{"formula": "α-AlF3 (11-20)", "case": "reaction Al* + 3 F* + 3 Ga(NMe2)3(g) → Al vacancy + Al(NMe2)3(g) + 3 GaF(NMe2)2(g) at a top Al atom (originally bonded to 5 F), 1.39 nm² cell", "xc": "r2SCAN+rVV10", "remark": "this method missed its lab check on which materials etch", "total reaction energy per atom removed [eV]": 5.25}
{"formula": "(2×1) Ge(001) with Cl termination everywhere else", "case": "gain peak (mostly the symmetric Si-H stretch of SiH3 bonded to Ge) in the infrared difference spectrum (after less before, reacting groups only, field normal to the surface, 20 cm-1 line width) of the step SiH4(g) → SiH3* + H* (at the two atoms of one dimer (bare Ge and bare Ge)), 2.6 nm² cell", "xc": "r2SCAN+rVV10", "remark": "not checked against measurements; the product may have lower forms", "IR intensity gain per cell, expressed as a single line of equal peak height [km/mol]": 11}
{"formula": "α-cristobalite SiO2(101) with 2.4 trimethylsilyl-capped oxygen atoms and 2.4 OH groups per nm²", "case": "band of the umbrella of CH3 bonded to Si (5 modes per cell) at the reacting site after the step O-H* + SiMe3(NMe2) → O-SiMe3* + HNMe2, 1.6 nm² cell", "xc": "r2SCAN+rVV10", "remark": "such values missed their lab check in r2SCAN+rVV10; one of several forms of this termination; the product may have lower forms", "intensity-weighted average harmonic wavenumber [1/cm]": 1262, "harmonic band position after H → D exchange [1/cm]": 1004}
{"formula": "amorphous InGaZnO_x (In/Ga/Zn molar ratio 5/1/3)", "case": "In atom (bonded to 6 O; 3.55 Å from the defect) at an O vacancy holding one H (charge -1; as H on metal; the missing O was bonded to 2 In, 1 Ga and 1 Zn; nearest metals Ga at 1.8 Å, In at 2.1 Å, In at 2.2 Å, Zn at 2.2 Å and In at 3.5 Å)", "xc": "LAK on r2SCAN geometries", "remark": "such values missed their lab check, which had only other elements; a learned potential made the glass; it may ionize in a larger cell; metals trap two of the electrons, and in HSE06 such forms are almost never as stable as charge +1", "indium-115 quadrupolar coupling C_Q [MHz]": -103}
{"formula": "TaAl3 (tantalum trialuminide)", "sg": "I4/mmm", "case": "D022 structure, under a constant hydrostatic pressure of 8 GPa, in shear on (001) along [010], other stresses relaxed, stress and strain counted from the hydrostatic state", "xc": "r2SCAN", "strain perpendicular to the slip plane at a shear strain of 1.4% [%]": 0.0, "strain perpendicular to the slip plane at a shear strain of 3.5% [%]": 0.1, "strain perpendicular to the slip plane at a shear strain of 7% [%]": 0.4, "strain perpendicular to the slip plane at a shear strain of 10.5% [%]": 1.0, "strain perpendicular to the slip plane at a shear strain of 14% [%]": 1.7, "strain perpendicular to the slip plane at a shear strain of 17.5% [%]": 2.6}
{"formula": "(110) face of W carrying half a monolayer of O adatoms in threefold hollows with 2×1 periodicity, following adsorptive uptake of 10.6 Cl per nm²", "case": "removal of one surface atom as WOCl4(g), 1.13 nm² cell", "xc": "rev-vdW-DF2//r2SCAN+rVV10", "remark": "not checked against measurements; a rebuilt layer, which a real surface needn't reach; an upper bound", "E_removal (easiest site found, any ligands from the surface) [eV]": 3.46}
{"formula": "ZnO (zinc oxide)", "case": "P-on-O substitution (PO), net spin 1 μB at charge 0 and 0 μB at charge -1", "xc": "DD-r2SCAN", "remark": "such values missed their lab check", "luminescence band width at 0 K for capture of a hole by the defect with charge -1 [eV]": 0.37}
{"formula": "an N vacancy with added 2 F near the interface of HfO2 on GaN(0001)", "case": "1.5 Å into the GaN from interface 1, the Ga face, (0001), of GaN against HfO2", "xc": "HISS", "remark": "one site in one model; one charge is only metastable; includes a wider rearrangement of the stack; the same calculation in HSE06 missed its lab check", "(+1/0) charge transition level above the VBM of GaN [eV]": 4.65}
{"formula": "reaction Ru(C6H6)(chd)* → Ru(chd)* + C6H6* on Ru(10-15) precovered with 5.9 CO per nm²", "case": "1.69 nm² cell, chd: 1,3-cyclohexadiene", "xc": "RPBE//rev-vdW-DF2", "remark": "an adsorbate's ring lies on the surface, and has nearly left its metal; the barrier may be too high, as the path starts above the reactants' lowest state", "activation energy (E_a) relative to the adsorbed reactant state [eV]": 0.57}
{"formula": "β-gallium(III) oxide", "sg": "C2/m", "case": "Be-Mg pair (BeGa–MgGa), charge -1, spin 1/2, on the Ga site with 4 O at a mean 1.84 Å and the Ga site with 6 O at a mean 2.00 Å, about C1 symmetry, nucleus: O with 3 Ga at 1.86 to 1.96 Å, 2.61 Å from the atom with the most spin", "xc": "r2SCAN on HSE06 geometries", "remark": "in a test radical the isotropic part was over 25% off the all-electron value", "¹⁷O isotropic hyperfine coupling constant [MHz]": -24.2, "¹⁷O anisotropic hfi parameter (A∥ − a)/2 [MHz]": -19.4}
{"formula": "amorphous AlOF", "case": "ligand transfer F* + Zn(C2H5)2 → C2H5* + ZnF(C2H5), which hands C2H5 to a top Al atom (originally bonded to 4 F and 2 O), 1.39 nm² cell", "xc": "HSE06-D3(BJ)//r2SCAN+rVV10", "remark": "not checked against measurements; one site of one small amorphous model; the ligand ends on another atom; the starting site has a lower form", "energy of the separated products relative to the separated reactants [eV]": 1.12, "product desorption energy [eV]": 1.25}
{"formula": "HfSiO4", "sg": "I41/amd", "case": "N on O's site next to Y on Hf's site, charge 0, spin 1, about Cs symmetry, nucleus: O with 1 Si at 1.62 Å, 1 Hf at 2.18 Å and 1 Y at 2.25 Å, 2.67 Å from the atom with the most spin", "xc": "HSE06", "l = 1 component of the spin population in the atom's PAW sphere [electrons]": 0.015}
{"formula": "monoclinic hafnia", "case": "Sn-Zr pair (SnHf–ZrHf), charge -1, spin 1/2, about C1 symmetry, nucleus: Zr with 7 O at 2.02 to 2.27 Å, part of the defect, 3.87 Å from the atom with the most spin", "xc": "DD-PBE0 on HSE06 geometries", "remark": "this charge is never the stable one; the isotropic part lacks core polarization", "⁹¹Zr anisotropic hyperfine coupling constant b (A∥ = a + 2b) [MHz]": -0.95}
{"formula": "cubic BN (F-43m) containing 2.7×10²¹ cm⁻³ substitutional Ge on B sites (3.12% site fraction)", "case": "periodic array of neutral dopants, at the undoped r2SCAN lattice, no spin-orbit coupling", "xc": "TASK on r2SCAN geometries", "remark": "the same calculation in HSE06 missed its lab check", "electron optical mass (pristine host, rigid-band model, same carrier concentration) [m₀]": 0.420, "ħω_p (unscreened, undoped host in the RBA, equal electron density) [eV]": 2.95}
{"formula": "MoC (molybdenum monocarbide)", "sg": "P-6m2", "case": "Rh solute, rich limits set by the pure elements or spontaneous vacancies, ignoring other compounds", "xc": "optB86b-vdW on r2SCAN geometries", "remark": "not checked against measurements", "Q_int (equilibrium, Mo-rich, from the most stable site) [eV]": 8.07, "Q_int (equilibrium, C-rich, from the most stable site) [eV]": 8.52}
{"formula": "rutile germania", "case": "Ru-on-Ge substitution (RuGe), net spin 2 μB at charge 0 and 1 μB at charge -1", "xc": "HISS", "remark": "such barriers missed their lab check, and real ones can be far lower", "classical electron trapping barrier from configuration-coordinate potential energy curves, defect charge 0 before capture [eV]": 0.25, "ΔE_b for e⁻ capture (Marcus), initial charge state 0 [eV]": 0.25, "classical hole-capture energy barrier from the crossing of the configuration-coordinate curves, initial charge -1 [eV]": 1.96, "activation barrier for capture of a hole at charge -1, Marcus model [eV]": 1.92}
{"formula": "bare Rh(111)", "case": "ordered monolayer of the carboxylic acid C7H6O2 (R-COOH → RCOO* + ½ H2, R = phenyl), 3.22 molecules per nm², 1 per cell", "xc": "optB88-vdW on rev-vdW-DF2 geometries", "remark": "this kind of calculation missed its lab check; such changes were mostly too negative; noisy by about 0.05 eV", "WF shift vs. uncoated substrate [eV]": -1.54}
{"formula": "4H-silicon carbide", "sg": "P63mc", "case": "C-F pair (CSi–FC), 4H polytype, charge +2, spin 1/2, on the hexagonal site of Si and the quasi-cubic site of C, about Cs symmetry, nucleus: C with 1 C at 1.56 Å and 3 Si at 1.92 to 1.94 Å, 1.56 Å from the atom with the most spin, mean of 2 alike", "xc": "PBEsol on HSE06 geometries", "isotropic ¹³C hyperfine coupling constant [MHz]": -13.1, "b(¹³C) (where A∥ = a + 2b) [MHz]": 2.21, "integrated spin magnetization in the atom's Voronoi volume [electrons]": 0.027}
{"formula": "monoclinic ZrO2", "sg": "P21/c", "case": "Al on Zr's site next to Cl on O's site, charge +1, spin 1/2, on the O site with 3 Zr at a mean 2.09 Å, about C1 symmetry, nucleus: Al with 5 O at 1.81 to 2.04 Å and 1 Cl at 2.31 Å, part of the defect, 3.16 Å from the atom with the most spin", "xc": "HSE06", "remark": "this charge is never the stable one; the isotropic part lacks core polarization", "isotropic component of the aluminum-27 hyperfine interaction [MHz]": 0.97, "²⁷Al dipolar hyperfine coupling b (A_∥ = a_iso + 2b) [MHz]": 0.59}
{"formula": "tetragonal magnesium fluoride", "case": "interstitial W atom (W_i)", "xc": "DD-RSH-CAM", "d_NN(W–F) at q = -1 [Å]": 2.27, "d_NN(W–F) at q = -2 [Å]": 2.25}
{"formula": "perovskite BaTiO3 with 1 Ti replaced by Ce in a supercell of 8 formula units", "case": "stress-free, space group R3m, pseudocubic axes a ≤ b ≤ c", "xc": "PBEsol on r2SCAN+rVV10 geometries", "remark": "not checked against measurements", "average barium Born charge along a [e]": 2.79, "average Born effective charge of Ba along the b axis [e]": 2.79, "average c-axis Born charge of barium [e]": 2.79, "average titanium Born charge along a [e]": 5.71, "average Born effective charge of Ti along the b axis [e]": 5.71, "average c-axis Born charge of titanium [e]": 5.71}
{"formula": "diamond(100)-(2×1), with one H on each dimer atom", "case": "etch step Cl2(g) → 2 Cl (near the surface, with no covalent bond to it), with none of the surface's bonds parted (the first reaction of Cl2 near the C-C dimer bond of (*C)2(*CH)CH), 1.01 nm² cell", "xc": "r2SCAN+rVV10", "remark": "its electronic state is in doubt", "Cl···Cl separation in the transition state, a bond that is broken [Å]": 3.45, "lower-bound estimate of the imaginary harmonic frequency at the transition state [1/cm]": 290}
{"formula": "RhSi (rhodium silicide)", "sg": "Pnma", "case": "Ir-on-Rh substitution (IrRh)", "xc": "optB86b-vdW on r2SCAN geometries", "remark": "not checked against measurements", "dissolution energy of Ir with elemental bulk Ir and Rh as reference states [eV]": 0.22}
{"formula": "intermediate of the gas-phase ligand exchange Mo(CH2CHCH2)Cp(CO)2 + SiH3N(CH3)2 → Mo(N(CH3)2)Cp(CO)2 + SiH3CH2CHCH2", "case": "singlet, with both the old and the new bonds, off the path", "xc": "ωB97X-D3(BJ)", "Si–C distance (bond formed in the reaction) [Å]": 1.91, "Mayer bond order of the Si–C bond formed in the reaction": 0.99}
{"formula": "3/4-ML F-covered GaN(0001) (ML = one F per top Ga)", "case": "reaction GaBr2* + F* + HBr(g) → GaBr3* + HF(g) at a top Ga atom (originally bonded to 3 N and 3 F), 1.40 nm² cell", "xc": "ωB97M-V//r2SCAN+rVV10", "remark": "not checked against measurements; a state may be metastable; the polar slab has an unscreened field", "ΔE_rxn for the ligand-uptake step [eV]": -0.54}
{"formula": "cleavage by aqueous H3PO4 of the Sn–N bond in a SnF3-NHSn(OH)3 cluster modeling the oxidized surface of tin nitride", "case": "3 further explicit waters, etchant at 1 mol/L, a path on which the metal first binds the new group", "xc": "PBE0-D3(BJ)/SMD//B3LYP-D4", "remark": "this method missed its lab check; includes the metal's uptake of water; the metal may hold too few waters; forms with a further bridge, which can be much lower, were left out", "relative Gibbs energy of the pre-reactive complex (25 °C, separated reactants as zero) [kJ mol⁻¹]": -161.5, "Gibbs free energy of the first transition state (Sn-O bond formation) relative to the separated reactants at 25 °C [kJ mol⁻¹]": -132.6, "Gibbs energy with respect to the infinitely separated reactants of the intermediate with the bond intact and a new group other than water coordinated to the metal at 25 °C [kJ mol⁻¹]": -176.9, "free energy of the second transition state (Sn–N bond breaking) relative to the isolated reactants at 25 °C [kJ mol⁻¹]": -77.6, "ΔG_PC relative to isolated reactants (T = 25 °C) [kJ mol⁻¹]": -190.0}
{"formula": "sapphire (aluminum oxide)", "case": "Mn-on-Al substitution (MnAl), charge -1, spin 5/2, about C3 symmetry, nucleus: Al with 6 O at 1.81 to 1.98 Å, 3.63 Å from the atom with the most spin, mean of 3 alike", "xc": "PBEsol on HSE06 geometries", "quadrupole coupling constant C_Q(²⁷Al) [MHz]": -4.00, "integrated spin magnetization in the atom's Voronoi volume [electrons]": 0.003}
{"formula": "VN", "sg": "P-6m2", "case": "Ge migration by the vacancy mechanism, on N's site, paired with a vacancy of N", "xc": "r2SCAN", "remark": "this method missed its lab check; a structure wasn't relaxed in its final electronic state", "activation energy of diffusion at a fixed vacancy concentration [eV]": 3.17}
{"formula": "Pt(111)-(2×2) with 0.25 ML of O in fcc sites", "case": "Pt atom (in C9H15Pt; bonded to 8 C) of the adsorbed product of the step Pt(MeCp)Me3 → C9H15Pt* + H* (Pt(MeCp)Me3 dissociates at a C-H bond of the ring's methyl), coverage 0.94 per nm²", "xc": "RPBE ΔSCF on r2SCAN+rVV10 geometries", "remark": "its lab check passed, but had no case like this; the program warned about the relaxation's electronic state; the product may have lower forms; less sure for a transition metal in a compound", "Pt 4f7/2 binding energy (referenced to the Fermi level, calibrated to one measured line) [eV]": 72.86, "binding energy offset of the platinum 4f7/2 photoemission peak from the substrate's own peak [eV]": 1.80}
{"formula": "cubic boron nitride", "case": "Si-vacancy pair (SiB–VB), charge -1, spin 1/2, about Cs symmetry, nucleus: N with 4 B at 1.56 to 1.58 Å, 2.43 Å from the atom with the most spin, mean of 2 alike", "xc": "r2SCAN on HSE06 geometries", "remark": "in a test radical the isotropic part was over 25% off the all-electron value", "¹⁴N isotropic hyperfine coupling constant [MHz]": 9.34, "¹⁴N anisotropic hyperfine constant b (A∥ = a + 2b) [MHz]": 2.82}
{"formula": "MgO", "sg": "Fm-3m", "case": "vanadium (V, which isn't a vacancy) on Mg's site, in its lowest form at each charge", "xc": "HSE06", "remark": "the supercell may bias an open shell's anisotropy; not checked against measurements", "defect level E(+2/+1) − E_v, hydrostatic strain with ΔV/V₀ = -1.5% [eV]": 1.788, "defect level E(+2/+1) − E_v, hydrostatic strain with ΔV/V₀ = +1.5% [eV]": 1.832, "charge transition level ε(+2/+1) relative to the VBM at -2% biaxial strain in the (001) plane, most favorable defect orientation [eV]": 1.726, "charge transition level ε(+2/+1) relative to the VBM at +2% biaxial strain in the (001) plane, most favorable defect orientation [eV]": 1.851, "thermodynamic transition level (+2/+1) relative to the valence band maximum, uniaxial stress along [110] giving -1% strain, energetically preferred orientation [eV]": 1.770, "thermodynamic transition level (+2/+1) relative to the valence band maximum, uniaxial stress along [110] giving +1% strain, energetically preferred orientation [eV]": 1.779}
{"formula": "amorphous In-Zn-O with In:Zn = 1:2", "case": "O atom (neighbours Zn at 1.94 Å (which has 4 O), Zn at 1.95 Å (4 O), Zn at 2.06 Å (4 O), In at 2.07 Å (5 O)), defect-free, quenched sample 6, 1 eV broadening, energy scale calibrated to ZnO's measured peak", "xc": "LAK with a full core hole on r2SCAN geometries", "remark": "such values missed their lab check; a learned potential made the glass", "onset energy of the oxygen K-edge NEXAFS spectrum at the 0.25 Mb level [eV]": 532.00, "centre of gravity of the oxygen K-edge X-ray absorption spectrum over 528–548 eV [eV]": 538.61, "X-ray absorption peak energy E_p (O K edge, 1st of 3 peaks) [eV]": 534.3, "hν at the 2nd of 3 O K-edge absorption maxima [eV]": 537.6, "O K-edge absorption peak energy (3rd of 3 peaks) [eV]": 543.9}